DFT results

ωB97M-V//ωB97X-D3(BJ) predicts that dissociative electron capture by gaseous BeBr2 to give BeBr + Br⁻ (remark: not checked against measurements) has a thermochemical threshold energy at 0 K of 1.63 eV.
r2SCAN+rVV10 predicts that iPrOH adsorbed on hydroxylated rutile SnO2(110), with 4.7 terminal OH and 4.7 bridging OH per nm² (adsorbed without dissociation, 0.78/nm²) has a shortest hydrogen bond (O-H···O, from the surface's H to the acceptor) of 1.65 Å and a largest change in O-H bond length on adsorption of 0.021 Å.
r2SCAN meta-GGA gives non-polar orthorhombic (Pbcn) HfO2 with La on 3.12% of the cation sites and Nb on 3.12% of the cation sites (stress-free, one quasi-random Hf30LaNbO64 cell) (remark: not checked against measurements) a theoretical band gap (counting any defect levels) of 4.01 eV.
r2SCAN+rVV10 gives the ligand transfer O* + COCl2 → O-COCl* + Cl*, which hands Cl to a top Ga atom (originally bonded to 3 O) on bare (010) face of beta-phase Ga2O3 (1.37 nm^2 surface supercell) (remark: the surface is metastable, as it has a lower form) a zero-point correction to the activation barrier (from the adsorbed state) of -0.02 eV, a zero-point correction to the transition-state energy (relative to the separated reactants) of 0.01 eV, a zero-point correction to the adsorption energy before reaction of 0.04 eV and a zero-point correction to the reaction energy (from the separated reactants to the product) of 0.07 eV.